Calculated properties

PBEsol+DMFT run on Heusler VNi2Ga finished: largest lasting moment of a d shell in the paramagnet = 0.431 μB, largest instantaneous moment of a d shell = 1.926 μB, mass enhancement of the quasiparticles = 1.447